Simulation summary

| Formula | Symmetry | Theory | Calculated least direct gap [eV] |
|---|---|---|---|
| Cr3 Li4 O16 Sc1 Si4 | P2 | r2SCAN+U | 3.46 |